r2SCAN run on CsCl-type ScMg, [110] axis strained uniaxially by +1% finished: density of states within about 0.2 eV of the Fermi level = 1.074 states/eV per atom, mean Fermi velocity = 3.557 10⁵ m/s, energy relative to the unstrained cell = 0.506 meV/atom, uniaxial stress, positive in tension = 0.749 GPa
optB86b-vdW run on SnCuO2, two-dimensional (2D) nanosheet, uniaxial strain ε_yy = +1.6%, y in-plane and ⊥ shortest lattice vector (remark: doubtful) finished: density of states within about 0.2 eV of the Fermi level = 0.272 states/eV per atom
LDA run on Nb2Ta2AsP3 [#5], [100] axis strained uniaxially by +1% (remark: doubtful) finished: density of states within about 0.2 eV of the Fermi level = 0.103 states/eV per atom
r2SCAN run on Mo3WN4 [#10], biaxially strained by +2.4% in the (010) plane, cell otherwise fixed finished: density of states within about 0.2 eV of the Fermi level = 0.488 states/eV per atom, energy relative to the unstrained cell = 32.18 meV/atom, mean in-plane stress, positive in tension = 20.21 GPa
PBEsol run on SrPt5 [P6/mmm], on the lattice of CaPt5 finished: density of states within about 0.2 eV of the Fermi level = 0.573 states/eV per atom
LDA run on Zr2Si3C3Sn2 [P3m1] finished: density of states within about 0.2 eV of the Fermi level = 0.547 states/eV per atom
rev-vdW-DF2 run on SnZnPt2 [#216], at 16 GPa finished: density of states within about 0.2 eV of the Fermi level = 0.477 states/eV per atom, mean Fermi velocity = 7.141 10⁵ m/s
revTPSS run on V2Nb2TaN5 [#160], at 4 GPa finished: density of states within about 0.2 eV of the Fermi level = 0.612 states/eV per atom
PBEsol run on MoTiN2 [#187] finished: density of states within about 0.2 eV of the Fermi level = 0.577 states/eV per atom, mean Fermi velocity = 2.733 10⁵ m/s
PBEsol run on SnGe [#186] finished: density of states within about 0.2 eV of the Fermi level = 0.040 states/eV per atom, energy relative to the P3m1 structure = -37.46 meV/atom
r²SCAN+rVV10 run on Cu6Pt [#166], under biaxial strain of -3% in the (0001) plane finished: density of states within about 0.2 eV of the Fermi level = 0.303 states/eV per atom
PBE run on Al3CuPt [#156], under biaxial strain of +1% in the (0001) plane finished: density of states within about 0.2 eV of the Fermi level = 0.194 states/eV per atom, energy relative to the unstrained cell = 2.420 meV/atom, mean in-plane stress, positive in tension = 2.505 GPa